When the (110) facet of Co-Cu compound CoCu₂ (C2/m) (t_film = 9.4 Å) is calculated with EAM (force field), the specific surface energy is 1.98 J m-2. When the (100) surface of orthorhombic ZnGeN2 (Pna21) (11.0 Å film) is calculated with GLLB-SC, the calculated lowest direct band-gap energy E_dir is 2.243 eV. In experiments on bulk ZnGeN2 (Pna21), the band gap is 3.2 eV. When a neutral Ge vacancy (site 5 of 7) in Ge₇C (P3̄m1) (Ge-rich case, periodic cell with 48 atoms) is calculated with PBEsol, the ΔE_f is 1.31 eV. We ran PBE on a NbSiC₂(112̄0) slab (P3m1) (t_film = 6.4 Å) and found that its density of states within about 0.2 eV of the Fermi energy is 0.323 states/eV per atom. We ran HSE06 on the (112̄0) facet of bismuth antimonide (BiSb) (R3m) (t_film = 11.0 Å) (remark: doubtful: the step to a band edge, which was taken from another method's bands, may not hold here) and found that its calculated energy band gap is 0.20 eV. We ran PBEsol on SiGe₅C₆ (P31m) and found that its density ρ is 5.352 g/cm^3, its mean nearest-neighbour distance is 1.782 angstrom, its lattice parameter along the a axis is 5.502 angstrom, its cell length c is 5.483 angstrom, its average distance d_avg from Ge to the 3 nearest atoms is 1.989 angstrom and its average distance d_avg from Si to the 3 nearest atoms is 1.898 angstrom. When the (0001) facet of molybdenum thallium telluride (Mo₃TlTe₃) (P6₃/m) (t_film = 6.8 Å) is calculated with PBEsol, the specific surface energy is 0.89 J m-2. We ran HSE06 on a nanosheet of GeSb₂SeTe₃ (R3m) (1-layer) (remark: doubtful) and found that its EA is 4.81 eV. We ran PET-MAD-S 1.6 (machine-learned potential) on tantalum niobium nitride (TaNb₂N₃) (R32) and found that its average volume per atom is 10.9 A^3/atom. When SnGeO4 (Cmmm) is calculated with HSEsol, the calculated energy band gap is 2.70 eV. We ran PBE+D3(BJ) on a nanosheet of hafnium titanium tin sulfide (Hf₂TiSnS₈) (Cm) (thickness of 2 layers) and found that its energy of cleavage is 0.41 J m-2. When the Fe-Ni compound Fe₂Ni₃ (C2/m) is calculated with PBEsol, the density of states within about 0.2 eV of the Fermi energy is 0.927 states/eV per atom, the spin polarization around the Fermi energy is -63.84 % and the largest local magnetic moment (spin contribution) is 2.575 μ_B. When tantalum tungsten carbide (Ta₃WC₂) (P3m1) is calculated with SCAN, the density of states within about 0.4 eV of the Fermi energy is 0.305 states/eV per atom. We ran PBEsol on hafnium tin oxide (HfSnO₄) (P2₁/c) and found that its average volume per atom is 12.3 A^3/atom. We ran PBE on a K₃BrI₂(101̄0) slab (P3̄m1) (t_film = 4.3 Å) and found that its EA is 2.24 eV. When thallium tungsten chloride (Tl₂WCl₆) (Fm3̄m) is calculated with PET-OMat-S (machine-learned potential), the average volume per atom is 28.7 A^3/atom. When a nanosheet of 1T-titanium(IV) telluride (P3̄m1) (thickness of 4 layers) is calculated with PBE+D3(BJ), the mean nearest-neighbour distance is 2.750 angstrom, the geometric thickness (center to center of the outermost atoms) is 22.78 angstrom and the avg. interlayer spacing is 6.421 angstrom. When an ordered W₀.₅Mo₀.₅N(112̄0) slab (P6̄m2) (t_film = 7.1 Å) is calculated with r2SCAN+rVV10, the workfunction is 4.54 eV. When the (110) surface of PtCuO2 (Pmna) (8.2 Å film) is calculated with PBEsol, the mean nearest-neighbour distance is 1.926 angstrom, the slab thickness between the outermost nuclei is 6.504 angstrom and the minimum distance between any two atoms is 1.846 angstrom. When the (112̄0) facet of Co-Ag compound CoAg (P6̄m2) (t_film = 6.7 Å) is calculated with PBEsol, the mean nearest-neighbour distance is 2.438 angstrom, the slab thickness between the outermost nuclei is 5.688 angstrom and the minimum distance between any two atoms is 2.197 angstrom. When an ordered In₀.₅Ga₀.₅As₀.₅Sb₀.₅(112̄0) slab (R3m) (t_film = 6.6 Å) is calculated with LDA, the ionisation energy is 4.91 eV. When an OsSbSe(001) slab (P2₁/c) (t_film = 11.8 Å) is calculated with PBE, the workfunction is 4.62 eV. When Ge5STe4 (Cm) is calculated with GLLB-SC, the calculated energy band gap is 1.01 eV. We ran r2SCAN on an ordered Mg₀.₂Cd₀.₂Zn₀.₆Se(100) slab (Imm2) (t_film = 8.2 Å) and found that its calculated lowest direct band-gap energy E_dir is 2.248 eV. When the (100) facet of platinum nickel silicide (PtNiSi₂) (Pmn2₁) (t_film = 5.3 Å) is calculated with PBEsol, the mean nearest-neighbour distance is 2.289 angstrom, the slab thickness between the outermost nuclei is 3.376 angstrom and the minimum distance between any two atoms is 2.229 angstrom. We ran PBE on an ordered In₀.₄Al₀.₆P₀.₄As₀.₆(112̄0) slab (R3m) (t_film = 4.1 Å) and found that its specific surface energy is 0.49 J m-2. We ran PET-MAD-S 1.6 (machine-learned potential) on a sheet of HgPSe3 (C2/c) (1 layer) (remark: doubtful: it includes the strain energy of another functional's geometry) and found that its E_form is -0.17 eV/atom. We ran optB88-vdW on an α-niobium hemicarbide(100) slab (Pnma) (t_film = 16.3 Å) and found that its workfunction is 3.46 eV. We ran PBE+SOC on a (110) film of RuZr (about 11 Å thick, with Pt for the outermost Ru) and found that its density of states within about 0.2 eV of the Fermi energy is 0.444 states/eV per atom. When a (10-10) film of Re3Co (about 9 Å thick, with Mo for the outermost Re) is calculated with WC, the workfunction is 4.00 eV. When niobium vanadium nitride (NbVN₂) (P6̄m2) is calculated with PBEsol, the density of states within about 0.4 eV of the Fermi energy is 0.176 states/eV per atom. We ran LDA on FeTeS (Pmn2₁) (remark: doubtful: it includes the strain energy of another functional's geometry) and found that its mixing enthalpy with respect to Pnnm FeTe₂ and Pnnm FeS₂ is 103.9 meV atom⁻¹.